Simulation summary

| Formula | Symmetry | System | Functional | Remark | Energy of substitution [eV] |
|---|---|---|---|---|---|
| Li9Al4 | P-1, No. 2 | aluminum-site germanium (site 1 of 2), 1-in-8 replacement | PBE+D3 | doubtful: it includes the strain energy of another functional's geometry | -0.66 |
| Mg2AsI | P3m1, No. 156 | magnesium-site aluminum (3-fold site), 1 in every 18, with -0.75% equibiaxial strain parallel to (0001) in the ordered crystal's frame | DFT-PBE | doubtful: it includes the strain energy of another functional's geometry | 1.06 |
| Ta4CN | P-3m1, No. 164 | tantalum-site zirconium (next to 3 C), 1-in-16 replacement | DFT-PBEsol | - | -0.03 |
| Ga5AlN6 | P3m1, No. 156 | gallium-site cadmium (site 5 of 5), 1-in-20 replacement | DFT-r2SCAN | - | 4.11 |